According to DFT (r2SCAN), SrNiZn2Ga in P4/mmm has a permittivity at 633 nm (ε1) of 12 and a permittivity at 633 nm (ε2) of 20.
According to DFT (r2SCAN), Zn4Cu4Hf in I4/mmm has a permittivity at 633 nm (ε1) of -5.8 and a permittivity at 633 nm (ε2) of 24.
At the DFT (r2SCAN) level, Ti2Ru5GaB2 in P4/mbm shows a permittivity at 633 nm (ε1) of 13 and a permittivity at 633 nm (ε2) of 28.
At the DFT (r2SCAN) level, BaCa2MgCu in P4/mmm shows a permittivity at 633 nm (ε1) of -6.7 and a permittivity at 633 nm (ε2) of 10.